formula  system  theory  remark  result
amorphous InGaZnO4 of low density (5.53 g/cm³)  O atom (bonded to 1 Ga and 2 Zn; to 1 Ga and 3 Zn without the defect; 2.88 Å from the defect) at an O vacancy (charge +2; the missing O was bonded to 1 Ga and 3 Zn; nearest metals Ga at 2.3 Å, Zn at 2.6 Å, Zn at 3.1 Å, Zn at 3.5 Å and Ga at 3.6 Å)  HSE06 on r2SCAN geometries  such values missed their lab check; a learned potential made the glass  quadrupole coupling C_Q of ¹⁷O 4.04 MHz
OH-terminated α-cristobalite SiO2(101) with 4.9 single Si-OH groups per nm²  band of the rock of CH3 bonded to C (the lower in wavenumber of 2 such; 2 modes per cell) at the reacting site after the step O-H* + Hf(MeCp)2Me(OMe) → O-Hf(MeCp)2(OMe)* + CH4, 1.6 nm² surface cell  PBEsol  not checked against measurements; the product may have lower forms; rough, from few k-points  infrared intensity (per cell, summed over both in-plane directions) 1.8 km/mol